## HfCoP [P-62m]
MACE-MPA-0 (machine-learned potential) results
lowest zone-center optical phonon frequency (negative if imaginary): 102.4 cm^-1

## MgZn2S3 [P3m1]
DFT-r2SCAN results
lowest zone-center optical phonon frequency (negative if imaginary): 40.23 cm^-1

## SnGeC [P3m1]
PET-OMat-S (machine-learned potential) results
lowest zone-center optical phonon frequency (negative if imaginary): -291.8 cm^-1

## ZnS (zinc monosulfide) [R3m]
PET-OMAD-S (machine-learned potential) results
lowest zone-center optical phonon frequency (negative if imaginary): 56.10 cm^-1

## Cs2ZnF5 [P4/mmm], (001) biaxial strain, ε∥ = +2%, ε⊥ = 0
DFT-PBEsol results
lowest zone-center optical phonon frequency (negative if imaginary): 46.56 cm^-1

## PtNi2Ge3 [P4/mmm]
DFT-HSE06 results
lowest zone-center optical phonon frequency (negative if imaginary): 30.25 cm^-1

## Ta3Pd [Pm-3n]
DFT-PBEsol results
lowest zone-center optical phonon frequency (negative if imaginary): 83.18 cm^-1
λep: 1.159
electronic mean free path at T = 300 K: 1.678 nm

## HfAgGa2 [P4/mmm]
DFT-PBEsol results
lowest zone-center optical phonon frequency (negative if imaginary): 88.35 cm^-1

## PbCd3SSe3 [Pmm2]
DFT-PBEsol results
lowest zone-center optical phonon frequency (negative if imaginary): 12.79 cm^-1
mean electronic dielectric constant ε∞: 7.465
mean long-wavelength refractive index: 2.732

## B3 aluminium arsenide, biaxially strained by +2% in the (111) plane
r2SCAN+D4 results
lowest zone-center optical phonon frequency (negative if imaginary): 345.8 cm^-1
mean electronic dielectric constant ε∞: 8.321
mean long-wavelength refractive index: 2.885
optical anisotropy Δn (ne − no): -0.043
experimental value: unstrained AlAs (F-43m): electronic permittivity 8.5, refractive index 2.98 (at 870 nm)

## Cd2Zn3Te5 [I-4m2], shear strain of +3.6% between the [100] and [001] directions
MACE-MPA-0 (machine-learned potential) results
lowest zone-center optical phonon frequency (negative if imaginary): 30.35 cm^-1

## HfNbSi2O7 [C2]
CHGNet 0.3.0 (machine-learned potential) results
remark: doubtful: it relaxed to a cell whose proportions differ from the given one's by over 8%
lowest zone-center optical phonon frequency (negative if imaginary): 84.17 cm^-1